DFT results

Task: estimate the HSE06 on r2SCAN geometries result for the P-4m2 phase of InAlP$_{2}$ in which beryllium substitutes for 12.5% of the indium atoms (1.4×10²¹ dopants per cm³) (ordered alloy, neutral dopants in a periodic supercell, undoped r2SCAN lattice parameters, without SOC) (remark: not checked against measurements).
Answer: Fermi level below the valence band edge 0.300 eV and Fermi level below the conduction band edge 2.541 eV